{"compound": "magnesium copper phosphide MgCuP", "space_group": "P4/nmm", "method": "BEEF-vdW", "calculated direct gap Eg,dir [eV]": 0.397}
{"compound": "S5TeTiW2", "space_group": "Cm", "system": "(001) biaxial strain, ε∥ = +1%, ε⊥ = 0", "method": "rev-vdW-DF2", "remark": "doubtful: the gap is so narrow that the bands may be crossed or inverted", "calculated bandgap [eV]": 0.14}
{"compound": "sodium cerium nitride Na2CeN2", "space_group": "P-3m1", "method": "PBEsol", "directionally averaged hole effective mass (harmonic mean) [m_e]": 1.363}
{"compound": "CoMn4Ni3Pd2Pt2", "space_group": "I4mm", "method": "PBEsol", "mean atomic volume [Å³ per atom]": 12.8}